Computed values

* monoclinic In2ZnHfN4 (Pm, no. 6): DFT (r2SCAN) average electron effective mass 0.19 m0
* trigonal Cd2Hg2SeTe3 (P3m1, no. 156): hybrid DFT (HSE06) (remark: doubtful: the gap is so narrow that the bands may be inverted) average electron effective mass 0.04 m0